Simulation summary

Calculations on triclinic C12H12Cl4AuN2 (P-1) (pressurized to 1 GPa) with r2SCAN yield a computed band gap of 0.00 eV.

Calculations on monoclinic SnReS4 (C2/m, #12) (pressurized to 2 GPa) with r2SCAN-L yield a computed band gap of 0.00 eV.

Calculations on Sc2Fe2CoAl (C2/m) (-2% biaxial strain in the (100) plane) with PBEsol+DMFT yield a computed band gap of 0.00 eV.

With WC, we obtain for BaCa$_3$O$_4$ (Pm-3m) (on the lattice of SrCa3O4) a computed band gap of 1.69 eV.

Calculations on TiBi (Pm-3m) with PBEsol+DMFT yield a computed band gap of 0.00 eV.

With r2SCAN, we obtain for AlCdPt$_6$ (P4/mmm) (on the lattice of Pt6InAl) a computed band gap of 0.00 eV.

With PBEsol+DMFT, we obtain for CoNb$_2$W (R-3m) a computed band gap of 0.00 eV.

With LAK, we obtain for YSc2GaC (P4/mmm) (on the lattice of YSc2AlC) a computed band gap of 0.00 eV.

With PBEsol, we obtain for Ag$_2$BaO$_3$SeSi (Cmm2) (+2% biaxial strain in the (100) plane, other dimensions held) (remark: doubtful: the gap is so narrow that the bands may be crossed or inverted) a computed band gap of 0.11 eV.

Calculations on C6H10Br2N2Pt (P21/c) (at 4 GPa) with OFR2 yield a computed band gap of 2.37 eV.

Calculations on InGa4P5 (Cm) (on the lattice of InGa4As5) with HSE06 yield a computed band gap of 1.45 eV.

Calculations on Pd5PbAs (P4/mmm) (-2.4% biaxial strain in the (001) plane, other dimensions held) with PBEsol yield a computed band gap of 0.00 eV.

Calculations on Ge$_4$Ru$_3$W (R3) with BEEF-vdW yield a computed band gap of 0.00 eV.

With HSE06, we obtain for Al$_2$BaGeO$_6$ (R-3) a computed band gap of 5.64 eV.

Calculations on C16H4Cl4N4 (P-1) (at 6 GPa) with SG4 yield a computed band gap of 1.30 eV.

With HSEsol, we obtain for β-PbO (Pbcm) a computed band gap of 2.97 eV. In experiments on it, the band gap is 2.67 eV (orthorhombic, 300 K, indirect).